MS-PBEl run on ZrPtGe [Pnma, #62] (remark: doubtful: the average over energy may be far from the value at the Fermi level itself, and can even change the other way) finished: average DOS within approximately ±0.4 eV of the Fermi level = 0.271 states/eV per atom